According to DFT (r2SCAN), NiZnGa [Pmmm] has an unscreened free-electron (Drude) plasma energy of 6.47 eV, a lowest bare plasma energy over all polarisations of 5.66 eV, a position of the lowest plasmon resonance of 14.39 eV, a localised surface plasmon Q factor (−ε_1/ε_2) for 633 nm light of 0.41, a solar energy absorption of an opaque layer of 39 % and a visible light transmittance of a 10 nm film of 47 %. At the r2SCAN shifted to the HSE06 gap level, LaZn3P3 [P6_3/m] shows a zero-frequency electronic refractive index of 3.23, an optical dielectric constant of 10.4, a n(589 nm) of 3.65, a birefringence in the long-wavelength limit of 0.144, a Δn at 589 nm of 0.473 and a photon energy at which the direct absorption coefficient reaches 1 μm⁻¹ of 1.56 eV. According to DFT (r2SCAN), Fe7Al4Ge6 [Im-3m] has a V_zz at the Al nucleus of 4.13 ×10²¹ V/m², a (V_xx − V_yy)/V_zz at the Al site of 0.00, a size of the Al NMR quadrupolar coupling C_Q of 14.6 MHz, a highest-frequency Al NQR line of 4.39 MHz, a V_zz at the Ge nucleus of -8.08 ×10²¹ V/m² and a (V_xx − V_yy)/V_zz at the Ge site of 0.00. According to r2SCAN+rVV10, C15H10ClNO4S [P-1] has a size of the S NMR quadrupolar coupling C_Q of 7.33 MHz, a highest-frequency S NQR line of 3.71 MHz, a V_zz at the Cl nucleus of 35.0 ×10²¹ V/m², a (V_xx − V_yy)/V_zz at the Cl site of 0.10, a size of the Cl NMR quadrupolar coupling C_Q of 69.1 MHz and a highest-frequency Cl NQR line of 34.6 MHz. At the r2SCAN shifted to the HSE06 gap+SOC level, Pb3GeSe4 [R3m] shows a zero-frequency electronic refractive index of 4.41, an optical dielectric constant of 19.4, a n(589 nm) of 4.72, a birefringence in the long-wavelength limit of 0.340, a Δn at 589 nm of 0.242 and a photon energy at which the direct absorption coefficient reaches 1 μm⁻¹ of 0.51 eV. According to DFT (r2SCAN), NbCoNiB2 [I-4m2] has a bulk modulus B_0 of 295 GPa. According to DFT (r2SCAN), Cd2P3Cl [C2/c] has an elastic stiffness constant C11 of 88.7 GPa, an elastic stiffness constant C12 of 46.5 GPa, an elastic stiffness constant C13 of 25.1 GPa, an elastic stiffness constant C22 of 75.7 GPa, an elastic stiffness constant C23 of 29.3 GPa and an elastic stiffness constant C33 of 84.8 GPa. According to DFT (r2SCAN), the 99Ru Mössbauer spectrum of BaRuAl4 [Pmma] has a chemical isomer shift of Ru relative to ruthenium metal of -0.22 mm/s, an e²qQ for Ru of 0.41 mm/s, a V_zz at the Ru nucleus of 5.30 ×10²¹ V/m² and a (V_xx − V_yy)/V_zz at the Ru site of 0.05. According to r2SCAN+U+rVV10, Ni(NH3)2Br2 [C2/m] has a nearest-neighbour N–H distance of 1.02 Å, a nearest-neighbour Ni–N distance of 2.03 Å and a nearest-neighbour H–Br distance of 2.63 Å. According to DFT (r2SCAN), Y5Fe2B6 [R-3m] has a V_zz at the Fe nucleus of 0.94 ×10²¹ V/m², a (V_xx − V_yy)/V_zz at the Fe site of 0.00, a V_zz at the B nucleus of 0.39 ×10²¹ V/m², a (V_xx − V_yy)/V_zz at the B site of 0.30, a size of the B NMR quadrupolar coupling C_Q of 0.383 MHz and a highest-frequency B NQR line of 0.194 MHz. At the DFT (r2SCAN) level, Sr3IrZn [Pmmn] shows a lightness in the CIE L*a*b* color space of 72, a color coordinate a* of -1, a CIELAB yellow-blue coordinate b* of 2 and a chroma (C*_ab) of 2. According to DFT (r2SCAN), HfMn12 [C2] has a N(E_F) of 0.53 per eV per atom. At the r2SCAN+rVV10 level, Ta2PtSe4S2 [C2/m] (remark: metallic, and in good metals electrons carry most of the heat) shows a B/G of 1.92, a longitudinal elastic wave velocity (v_l) of 3.08 km/s, a shear wave velocity of 1.70 km/s, an average acoustic velocity of 1.90 km/s, a Debye temperature of 204 K and a κ_min of 0.47 W/(m·K). According to DFT (r2SCAN), Ni2AuSn4 [R-3m] has an elastic stiffness constant C11 of 156 GPa, an elastic stiffness constant C12 of 76.7 GPa, an elastic stiffness constant C13 of 65.3 GPa, an elastic stiffness constant C33 of 179 GPa, an elastic stiffness constant C44 of 44.2 GPa and an elastic stiffness constant C14 of -10.6 GPa. At the r2SCAN+U level, K2Ni2Mo3O12 [P2_1/c] shows a splitting between the top valence band and the next same-spin band of 0.00 eV and an energy distance to the opposite-spin VBM of 0.13 eV. At the r2SCAN+rVV10 level, LaSn3S6 [P2_1/m] shows a nearest-neighbour Sn–S distance of 2.48 Å and a nearest-neighbour La–S distance of 2.91 Å.